LAK on r²SCAN geometries predicts that an O atom (bonded to 2 In and 1 Ga; to 2 In, 1 Ga and 1 Zn without the defect; 3.18 Å from the defect) at an O vacancy (charge +2; the missing O was bonded to 3 In and 1 Ga; nearest metals In at 2.0 Å, In at 2.2 Å, Ga at 2.8 Å, In at 2.8 Å and In at 3.5 Å) in amorphous InGaZnO₄ generated with a cooling rate of 270 K/ps (remark: such values missed their lab check; a learned potential made the glass; the structure isn't a minimum in HSE06; includes a lasting rearrangement of the glass) has a ¹⁷O C_Q of 5.17 MHz.

r²SCAN predicts that an O atom (bonded to 3 In and 1 Ga; 3.28 Å from the defect) at an O vacancy holding two H (charge +2; as one H on metal and a hydroxyl; the missing O was bonded to 1 In and 2 Ga; nearest metals Ga at 1.8 Å, Ga at 1.9 Å, In at 2.4 Å, Ga at 3.4 Å and In at 3.8 Å) in amorphous In-Ga-O with In:Ga = 1:1 (remark: such values missed their lab check; a learned potential made the glass) has a ¹⁷O C_Q of 2.19 MHz and an EFG asymmetry parameter η of 0.57.

r²SCAN gives an O atom (bonded to 1 In and 2 Ga; 3.83 Å from the defect) at an O vacancy holding one H (charge +1; as H on metal; the missing O was bonded to 2 Ga and 1 Zn; nearest metals Ga at 1.9 Å, Zn at 1.9 Å, Ga at 2.4 Å, Ga at 2.4 Å and Ga at 3.4 Å) in amorphous 2:1:1 indium-gallium-zinc oxide (remark: such values missed their lab check; a learned potential made the glass; the sign means little, as η is near 1) a ¹⁷O C_Q of -4.59 MHz and an EFG asymmetry parameter η of 1.

LAK on r²SCAN geometries gives an O atom (bonded to 1 Ga and 2 Zn; 2.79 Å from the defect) at an O vacancy (charge +2; the missing O was bonded to 1 In, 1 Ga and 2 Zn; nearest metals In at 2.2 Å, Zn at 2.6 Å, Zn at 2.8 Å, Ga at 2.9 Å and Zn at 3.0 Å) in amorphous 5:1:6 indium-gallium-zinc oxide (remark: such values missed their lab check; a learned potential made the glass; the structure isn't a minimum in HSE06) a ¹⁷O C_Q of -3.55 MHz.

LAK on r²SCAN geometries gives an O atom (bonded to 1 Ga and 2 Zn; 3.43 Å from the defect) at an O vacancy (charge +2; the missing O was bonded to 2 Ga and 2 Zn; nearest metals Ga at 1.8 Å, Ga at 2.4 Å, Zn at 2.5 Å, Zn at 2.8 Å and Zn at 2.8 Å) in amorphous Ga-Zn oxide (Ga:Zn = 1:1) (remark: such values missed their lab check; a learned potential made the glass; includes a lasting rearrangement of the glass) a ¹⁷O C_Q of -4.28 MHz.

HSE06 on r²SCAN geometries predicts that an O atom (bonded to 3 In; 2.98 Å from the defect) at interstitial H (charge -1; as H on metal; nearest metals Ga at 1.8 Å, In at 1.8 Å, In at 2.9 Å, Ga at 3.0 Å and Ga at 3.3 Å) in amorphous In-Ga-O with In:Ga = 2:1 (remark: such values missed their lab check; a learned potential made the glass; usually not the lowest form at this charge; the sign means little, as η is near 1) has a ¹⁷O C_Q of -2.88 MHz.

r²SCAN predicts that an O atom (bonded to 1 In and 3 Zn at 1.94 to 2.24 Å) in amorphous In-Zn-O with In:Zn = 1:3 (defect-free, melt-quenched sample 3) (remark: such values missed their lab check; a learned potential made the glass) has a ¹⁷O C_Q of -1.67 MHz and an EFG asymmetry parameter η of 0.21.

LAK on r²SCAN geometries gives an O atom (bonded to 2 Ga and 1 Zn; 3.12 Å from the defect) at an O vacancy (charge 0; the missing O was bonded to 1 In, 1 Ga and 1 Zn; nearest metals Zn at 1.5 Å, Ga at 1.6 Å, In at 2.5 Å, Ga at 3.1 Å and Ga at 3.1 Å) in amorphous 1:3:2 indium-gallium-zinc oxide (remark: such values missed their lab check; a learned potential made the glass) a ¹⁷O C_Q of 4.48 MHz.